When initially bare Ru(0001), after adsorbing 7.9 I per nm² (0.76 nm² cell) is calculated with r2SCAN+rVV10 (remark: from a provisional projection), the mean I-Ru ICOHP (added I bonded to 2 Ru) is -1.86 eV and the mean I-Ru bond order ICOBI (added I bonded to 2 Ru) is 0.34.